Crystal; Space group; System; Functional; Result
Zn4Mg6Sr; P-6m2, No. 187; Pb_Mg defect (12-fold site), substitution level 1/18; DFT-PBEsol; density of states within about 0.4 eV of the Fermi energy 0.365 states/eV per atom
OsInO4; P21/c; -; DFT (r2SCAN); enthalpy of formation -1.36 eV per atom
ZnPd2CoSc4; R-3m, No. 166; -; hybrid DFT (HSE06); density of states within about 0.4 eV of the Fermi energy 0.456 states/eV per atom
Cs3H2F(110) surface; I4/mmm, No. 139; 9.2 Å thick film; DFT (r2SCAN); electron affinity 0.32 eV
Ti4CaO8; R-3m, No. 166; V_O× defect (site 1 of 2), cell size N_atoms = 26; DFT (r2SCAN); "average outward relaxation of the first-neighbor shell around the defect 0.027 angstrom; largest host-atom relaxation distance 0.099 angstrom"
Mo2VTi2; R-3m, No. 166; Ta_Ti defect, substitution level 1/14; BLYP; density of states within about 0.4 eV of the Fermi energy 1.228 states/eV per atom
Ni6Sb; P4/mmm, No. 123; Ni_Sb× defect, 28-atom supercell, Sb-rich conditions; r2SCAN+rVV10; E_f 1.69 eV
ordered Zr0.8Ti0.2N; I4/m, No. 87; -; MACE-MPA-0 (machine-learned potential); "G_VRH 129.0 GPa; Young's modulus (Voigt–Reuss–Hill average) 330.8 GPa; elastic modulus C11 453.4 GPa; elastic modulus C12 162.0 GPa; elastic modulus C13 142.8 GPa; elastic modulus C33 478.7 GPa"